First-principles data

crystal; space group; functional; shear modulus [GPa]; E [GPa]; Poisson's coefficient ν; D_calc [g/cm³]; bulk modulus −V(∂P/∂V) [GPa]; universal elastic anisotropy (AU)
MgTaF6; P-1; r2SCAN; 27.3; 53.4; -0.02; 4.75; 12.2; 3.7
Mg2Pt9Sn; P4/mmm; r2SCAN; 79.5; 212; 0.33; 17.1; 212; 0.33
ZrTiGe; I4/mmm; r2SCAN; 78.0; 196; 0.25; 6.41; 132; 1.3
InV3O8; P1; r²SCAN+U; 45.3; 123; 0.35; 4.41; 136; 0.29